| Crystal | Symmetry | Case | Functional | Remark | Result |
|---|---|---|---|---|---|
| Ge3≡Ge• dangling bond near the GeO₂/Ge(001) interface | - | 0.9 Å into the Ge from interface 1, total charge +1, reaction: Ge-H + H in a bond of the channel → bare Ge + H2 | HSE06 | one path at one site in one model; an end point may not be fully relaxed; the reactants have a lower arrangement; not checked against measurements | EIS − [E(DB⁰) + E(H₂, gas) + E(h⁺ at Ge VBM)] 0.29 eV |
| vacuum-separated HfO₂ (011) slab containing 8 cation planes and constructed from the non-centrosymmetric orthorhombic structure (space group Pca2_1) | - | P along c, 1 F⁻ adsorbed on the P+ surface and 1 F substituting for O on the P− surface per 37 Å² | one-shot HSE06 on r2SCAN+rVV10 orbitals and geometries | this method missed its lab check; the k-mesh can miss a band edge | ionisation potential from the bulk valence band maximum at the positively polarised face 9.49 eV; IE from the bulk valence band edge (P⁻ face) 7.41 eV |
| low-density a-InGaZnO₄ model with ρ = 5.53 g·cm⁻³ | - | Zn atom (with a share of the trapped electrons; neighbours O at 1.94, 2.04 and 2.42 Å; nearest metal Ga at 2.49 Å; 1.68 Å from the defect) at an O vacancy (charge 0; the missing O was bonded to 1 Ga and 2 Zn; nearest metals Zn at 1.7 Å, Ga at 1.9 Å, Zn at 2.5 Å, Zn at 3.3 Å and Ga at 3.8 Å) | HSE06 ΔSCF on r2SCAN geometries | not checked against measurements; a learned potential made the glass; it may ionize in a larger cell | Zn 2p core-level shift (CLS) from the mean Zn binding energy in the pristine film -0.46 eV |
| the reaction H2* + O* → OH* + H* on W(110) | - | - | r2SCAN+rVV10//rev-vdW-DF2 | the same calculation in rev-vdW-DF2 missed its lab check | activation energy relative to the separately adsorbed reactants 1.09 eV |
| bare Si(001) slab with the (2×1) reconstruction | - | band of the Si-H stretch of SiH bonded to three Si (one mode per cell) at the reacting site after the step SiH3CH3(g) → SiH2CH3* + H* (at the two atoms of one dimer (bare Si and bare Si)), cell covering 2.4 square nanometres | PBEsol | the product may have lower forms | harmonic normal-mode frequency 2083 cm-1 |
| amorphous SiO₂ with a surface OH density of 4.1 nm⁻² | - | band of the umbrella of CH3 bonded to C (2 modes per cell) at the reacting site after the step O-H* + O-Hf(NEtMe)3* → (O)2Hf(NEtMe)2* + HNEtMe (earlier: Hf(NEtMe)4 binds at O-H and loses NEtMe as HNEtMe), cell covering 1.5 square nanometres | PBEsol | not checked against measurements; one small patch, and a learned potential made the glass; the product may have lower forms; rough, from few k-points | IR band intensity per simulation cell (sum over both field directions parallel to the surface) 18 km/mol |
| HfSe₂ monolayer supported on a polar α-In₂Se₃-like In₂S₃ monolayer | - | (1×1)/(1×1) cell, lattice mismatch taken up by the polar layer, its dipole and fourfold-coordinated side facing HfSe₂ | rev-vdW-DF2 | not checked against measurements | valence band discontinuity (Ev of HfSe₂ minus Ev of the polar layer) -0.229 eV; HfSe₂ VBM vs. vacuum below the polar layer -7.160 eV; conduction band discontinuity, Ec(HfSe₂) − Ec(polar layer) -0.899 eV; HfSe₂ CBM referenced to the vacuum level on the polar-layer side -6.674 eV |
| klockmannite CuSe | P6₃/mmc, no. 194 | DFT-r2SCAN optimised crystal structure | PBEsol + Boltzmann transport with a constant mean free path | not checked against measurements | transverse orbital magnetoresistance Δρ/ρ at Bλ = 100 T nm (averaged over three axes) 0.98 %; transverse orbital magnetoresistance Δρ/ρ at Bλ = 1000 T nm (averaged over three axes) 32 %; ordinary (orbital) longitudinal magnetoresistance averaged over three axes at a field–mean-free-path product of 100 T nm 0.29 %; ordinary (orbital) longitudinal magnetoresistance averaged over three axes at a field–mean-free-path product of 1000 T nm 3.9 % |
| WSi₂ (tungsten silicide) | I4/mmm, no. 139 | suspended (101)-oriented film, 1.78 nm in thickness,, 18 atomic layers thick, Si surface and W subsurface layers on each side, 0.99 Å apart before relaxation | RPBE on rescaled r2SCAN geometries | this method missed its lab check on elements' work functions | electron work function 4.95 eV |
| the reaction Al(CH3CH(CH2)CH3)2(CH3O)* → Al(CH3CH(CH2)CH3)(CH3O)* + CH3CH(CH2)CH3* on Al-terminated Al3Ta(110) | - | - | harmonic transition-state theory on r2SCAN+rVV10//rev-vdW-DF2 | the same calculation in rev-vdW-DF2 missed its lab check on barriers; a bond is so stretched that an adsorbate may be little more than its pieces; the path may not begin at the reactant's pose | base-10 logarithm of the forward reaction rate constant in s⁻¹ at 200 °C 10.2; base-10 logarithm of the forward reaction rate constant in s⁻¹ at 300 °C 10.5; base-10 logarithm of the forward reaction rate constant in s⁻¹ at 400 °C 10.7 |
| Pt₂Si (platinum silicide) | I4/mmm, no. 139 | under uniaxial tension along [110], all other stress components relaxed | RPBE | the same calculation in r2SCAN missed its lab check | ideal strength in tension (first peak of the true stress vs. strain curve) 5.16 GPa |
| amorphous In-Zn-O with In:Zn = 1:3 | - | H atom (neighbours Zn at 1.64 Å (which has 3 O), In at 1.95 Å (5 O); nearest O at 2.73 and 2.74 Å) at an O vacancy holding one H (charge +1; as H on metal; the missing O was bonded to 2 In and 1 Zn; nearest metals Zn at 1.8 Å, In at 2.1 Å, Zn at 2.7 Å, In at 2.7 Å and Zn at 2.9 Å) | HSE06 on r2SCAN geometries | such values missed their lab check, which had only other elements; a learned potential made the glass; includes a lasting rearrangement of the glass | ²H QCC (C_Q) 0.078 MHz; asymmetry parameter η of the electric field gradient tensor 0.08 |
| β-Si₃N₄(0001) with Si-H and NH surface densities of 6.0 and 6.0 nm⁻² | - | reaction aniline → NHPh* + H* (by N-H scission, opening one of the surface's Si-N bonds), A = 1.50 nm², P = 10 Pa | transition-state theory on r2SCAN+rVV10 | this method missed its lab check on sticking probabilities; the product can fall back, so it assumes a further step that takes 1 s; with estimated vibrations | log10 of net reaction events per site per second at 150 °C, disregarding competing reactions -26.8; log10 of net reaction events per site per second at 250 °C, disregarding competing reactions -24.3; log10 of net reaction events per site per second at 350 °C, disregarding competing reactions -22.6; log10 of net reaction events per site per second at 450 °C, disregarding competing reactions -21.4 |
| 4H-SiC | P6₃mc, no. 186 | defect pair of a P substitutional on Si and interstitial C, 4H polytype, charge -1, on the Si site with 4 C at 1.89 to 1.90 Å, atom: Si with 5 C at 1.84 to 2.08 Å, 2.1 Å from the defect | r2SCAN ΔSCF | such values missed their lab check; the frozen core may make Si's shifts 10 to 20% too large | Si 2p XPS chemical shift vs. the equivalent site in the defect-free crystal -0.65 eV; Si 2p core-level binding energy shift relative to the average over Si sites in the perfect crystal -0.63 eV; initial-state component of the silicon 2p XPS chemical shift, referenced to the same crystallographic site in the defect-free host -0.58 eV; final-state contribution to the Si 2p core-level shift relative to the same site in the perfect crystal -0.07 eV |
| the reaction CHCHCHCC* → CHCHCH* + C2* on Si-terminated PtSi(011) (axes b < a < c) | - | - | r2SCAN+rVV10//rev-vdW-DF2 | not checked against measurements; the surface itself rearranges | ΔE_rxn (species adsorbed separately) 0.97 eV |
| Sb-doped ZnO (P63mc, 2.78% of Zn sites substituted, 1.2×10²¹ cm⁻³) | - | periodic dopant array, charge state q = 0, cell fixed to the undoped r2SCAN lattice, local symmetry 3m, no SOC | LAK on r2SCAN geometries | not checked against measurements; another form is close in energy, and other methods may prefer it | electron–dopant scattering potential (rms matrix element × cell volume) for states 0.60 Å⁻¹ apart and 1.05 eV from the band edge 110 eV Å³ |